Simulation summary

Task: estimate the GGA-PBEsol result for Ag5In4Sn in Cm (-2% biaxial strain in the (010) plane) (remark: doubtful).
Answer: ΔE vs. the undeformed cell 2.377 meV per atom

Q: What does GGA-PBE give for Ta$_5$WC$_6$ in #65 (-1.5% uniaxial strain parallel to [001]) (remark: doubtful)?
A: The ΔE vs. the undeformed cell is 6.722 meV per atom.

Task: estimate the PET-OMAD-S (machine-learned potential) result for RuAgO$_3$ in #227 (+1.5% uniaxial strain parallel to [111]).
Answer: ΔE vs. the undeformed cell 1.624 meV per atom and longitudinal stress in uniaxial tension (+) or compression (−) 2.800 GPa

Task: estimate the MACE-MPA-0 (machine-learned potential) result for Hf$_2$ZrCr$_2$N$_5$ in #160 ((0001) plane strained biaxially by +1.5%).
Answer: ΔE vs. the undeformed cell 6.035 meV per atom and half-trace of the in-plane stress tensor (compression negative) 5.989 GPa

Q: What does MACE-MPA-0 (machine-learned potential) give for InAl$_3$O$_6$ in #8 ((010) plane strained biaxially by +0.8%)?
A: The ΔE vs. the undeformed cell is 1.433 meV per atom and the half-trace of the in-plane stress tensor (compression negative) is 2.616 GPa.

Task: estimate the GGA-PBEsol result for Sn2Si3C4Ge in Cm (+3% biaxial strain in the (001) plane).
Answer: ΔE vs. the undeformed cell 18.97 meV per atom and half-trace of the in-plane stress tensor (compression negative) 7.267 GPa

Q: What does rev-vdW-DF2 give for TaAs in #109 ((001) plane strained biaxially by +1.6%)?
A: The ΔE vs. the undeformed cell is 8.349 meV per atom and the half-trace of the in-plane stress tensor (compression negative) is 4.828 GPa.

Task: estimate the GGA-PBEsol result for HfNb2TiO8 in Cmm2 (+3% uniaxial strain along [001], other dimensions held).
Answer: ΔE vs. the undeformed cell 15.57 meV per atom and longitudinal stress in uniaxial tension (+) or compression (−) 12.76 GPa

Task: estimate the CHGNet 0.3.0 (machine-learned potential) result for W3O8 in Cmmm (+0.75% biaxial strain in the (001) plane).
Answer: ΔE vs. the undeformed cell 2.373 meV per atom and half-trace of the in-plane stress tensor (compression negative) 4.014 GPa

Q: What does PET-OMat-S (machine-learned potential) give for Mo$_2$N in #166 ((0001) plane strained biaxially by -2.25%)?
A: The ΔE vs. the undeformed cell is 15.12 meV per atom and the half-trace of the in-plane stress tensor (compression negative) is -8.851 GPa.

Q: What does PET-OMAD-S (machine-learned potential) give for Sc$_4$AlN$_5$ in #166 ((0001) plane strained biaxially by +1.2%)?
A: The ΔE vs. the undeformed cell is 4.469 meV per atom and the half-trace of the in-plane stress tensor (compression negative) is 5.483 GPa.

Task: estimate the EAM (force field) result for W$_4$Mo in #69 (-1.5% biaxial strain in (100), no Poisson relaxation).
Answer: ΔE vs. the undeformed cell 16.33 meV per atom and half-trace of the in-plane stress tensor (compression negative) -11.32 GPa

Task: estimate the GGA-PBE result for a 2D sheet of HfTiS$_4$ (+1% in-plane biaxial strain).
Answer: ΔE vs. the undeformed cell 1.676 meV per atom and mean normal membrane stress (tension positive) 0.914 N/m

Q: What does GGA-PBEsol give for a sheet of InS (-0.75% biaxial strain in its plane)?
A: The ΔE vs. the undeformed cell is 1.000 meV per atom and the mean normal membrane stress (tension positive) is -0.629 N/m.

Task: estimate the PET-OMAD-S (machine-learned potential) result for beta-Nb2N in P-31m (+1.2% biaxial strain in the (0001) plane).
Answer: ΔE vs. the undeformed cell 3.648 meV per atom and half-trace of the in-plane stress tensor (compression negative) 3.635 GPa

Q: What does GGA-PBEsol give for In$_6$PAs$_5$ in #156 (+2.4% biaxial strain in (0001), no Poisson relaxation)?
A: The ΔE vs. the undeformed cell is 12.71 meV per atom and the half-trace of the in-plane stress tensor (compression negative) is 2.918 GPa.

Q: What does GGA-PBEsol give for a 2D sheet of GaSe (-0.8% in-plane biaxial strain)?
A: The ΔE vs. the undeformed cell is 1.405 meV per atom and the mean normal membrane stress (tension positive) is -0.785 N/m.

Q: What does GGA-PBEsol give for GeSiO4 in P321 (-1% uniaxial strain along [0001])?
A: The ΔE vs. the undeformed cell is 0.949 meV per atom and the longitudinal stress in uniaxial tension (+) or compression (−) is -1.730 GPa.

Q: What does SevenNet-0 (machine-learned potential) give for monoclinic YNbO$_4$ (uniaxial strain ∥ [001]: +2.25%, transverse dimensions constant)?
A: The ΔE vs. the undeformed cell is 4.632 meV per atom and the longitudinal stress in uniaxial tension (+) or compression (−) is 4.982 GPa.

Q: What does r2SCAN meta-GGA give for Zn$_2$SnGeO$_6$ in #12 (+2% uniaxial strain parallel to [001])?
A: The ΔE vs. the undeformed cell is 3.117 meV per atom and the longitudinal stress in uniaxial tension (+) or compression (−) is 4.615 GPa.

Task: estimate the MACE-MPA-0 (machine-learned potential) result for a 2D sheet of GaTe (+1.2% in-plane biaxial strain).
Answer: ΔE vs. the undeformed cell 2.242 meV per atom and mean normal membrane stress (tension positive) 0.783 N/m

Q: What does SevenNet-0 (machine-learned potential) give for Bi$_2$O$_2$Se in #139 (+1.6% biaxial strain in (110), no Poisson relaxation)?
A: The ΔE vs. the undeformed cell is 5.116 meV per atom and the half-trace of the in-plane stress tensor (compression negative) is 2.595 GPa.

Q: What does PET-OMAD-S (machine-learned potential) give for delafossite CuRhO2 in R-3m (+3.6% biaxial strain in the (0001) plane)?
A: The ΔE vs. the undeformed cell is 15.78 meV per atom and the half-trace of the in-plane stress tensor (compression negative) is 6.261 GPa.

Task: estimate the r2SCAN meta-GGA result for W$_3$MoO$_{12}$ in #123 ((110) plane strained biaxially by +1.2%).
Answer: ΔE vs. the undeformed cell 5.236 meV per atom and half-trace of the in-plane stress tensor (compression negative) 5.228 GPa

Q: What does MACE-MPA-0 (machine-learned potential) give for a 2D sheet of CdNi$_2$Br$_6$ (uniaxial ΔL/L$_0$ = -2% along the in-plane direction orthogonal to a shortest lattice vector)?
A: The ΔE vs. the undeformed cell is 1.752 meV per atom and the uniaxial stress (tension positive) is -0.662 N/m.

Task: estimate the PET-MAD-S 1.6 (machine-learned potential) result for TiW4Ru5 in P4/mmm (+1.6% biaxial strain in the (001) plane).
Answer: ΔE vs. the undeformed cell 10.36 meV per atom and half-trace of the in-plane stress tensor (compression negative) 7.040 GPa

Q: What does BLYP give for La3YO6 in Pm (-1.5% biaxial strain in the (001) plane, other dimensions held)?
A: The ΔE vs. the undeformed cell is 5.129 meV per atom and the half-trace of the in-plane stress tensor (compression negative) is -3.419 GPa.

Q: What does PET-OMat-S (machine-learned potential) give for MgZn$_2$O$_3$ in #156 ((10-10) plane strained biaxially by +0.75%)?
A: The ΔE vs. the undeformed cell is 0.780 meV per atom and the half-trace of the in-plane stress tensor (compression negative) is 1.362 GPa.

Task: estimate the EAM (force field) result for TiTaW$_2$ in #164 (uniaxial strain ∥ [11-20]: +2%, transverse dimensions constant).
Answer: ΔE vs. the undeformed cell 7.231 meV per atom and longitudinal stress in uniaxial tension (+) or compression (−) 6.792 GPa

Q: What does GGA-PBE give for MnWCoNi in #69 ((001) plane strained biaxially by +1.5%) (remark: doubtful: it includes the strain energy of another functional's geometry)?
A: The ΔE vs. the undeformed cell is -16.61 meV per atom.

Q: What does r2SCAN meta-GGA give for zincblende CuBr ((001) plane strained biaxially by +3%)?
A: The ΔE vs. the undeformed cell is 3.648 meV per atom and the half-trace of the in-plane stress tensor (compression negative) is 0.861 GPa.

Task: estimate the EAM (force field) result for Ni$_2$AgCu$_3$ in #6 (+2.4% biaxial strain in (001), no Poisson relaxation).
Answer: ΔE vs. the undeformed cell 11.59 meV per atom and half-trace of the in-plane stress tensor (compression negative) 5.682 GPa